DFT results

When SiH2Cl2* on NbSi2(10-12) (Si-terminated) with 9.1 Cl per nm² pre-adsorbed (cell cross-section 1.53 nm^2) is calculated with rev-vdW-DF2 (remark: the surface itself rearranges; the layer rearranges into a lower form than its reference; an adsorbed state may be short-lived; it may split as it lands; the layer has a lower arrangement that the search missed; the search may have missed a lower arrangement of the layer; may include a further rebuilding of the surface), the Cl-Si bond length within the adsorbate is 2.06 Å and the Si-H bond length within the adsorbate is 1.48 Å.
When SiCl4 adsorbed on Ru/Si-terminated CsCl-type RuSi(110) precovered with 6.2 Cl per nm² (0.97 nm² cell) is calculated with rev-vdW-DF2, the Cl-Si bond length within the adsorbate is 2.04 Å.